DFT results

| Compound | Symmetry | System | Functional | Remark | Result |
|---|---|---|---|---|---|
| wurtzite BeO | P63mc | interstitial Co | DFT-HSE06 | - | Co–O nearest-neighbour bond length for charge +3 1.84 Å; Co–O nearest-neighbour bond length for charge +1 1.91 Å; Co–O nearest-neighbour bond length for charge 0 1.81 Å; Co–Be nearest-neighbour bond length for charge -1 1.78 Å; Co–O nearest-neighbour bond length for charge -2 1.82 Å; Co–Be nearest-neighbour bond length for charge -3 1.83 Å |
| cubic TiSrO3 | - | Co atom occupying a Ti lattice site | DD-RSH-CAM | - | Co–O nearest-neighbour bond length for charge -1 1.95 Å; Co displacement from the ideal lattice site, charge state -1 0.00 Å; Co–O nearest-neighbour bond length for charge -2 2.06 Å; Co displacement from the ideal lattice site, charge state -2 0.00 Å; Co–O nearest-neighbour bond length for charge -3 2.05 Å; Co displacement from the ideal lattice site, charge state -3 0.00 Å |
| tetragonal perovskite TiBaO3 | - | Co atom occupying a Ti lattice site | DFT-HSE06 | the perfect host is probably unstable at 0 K | Co–O nearest-neighbour bond length for charge -3 2.08 Å; Co displacement from the ideal lattice site, charge state -3 0.08 Å |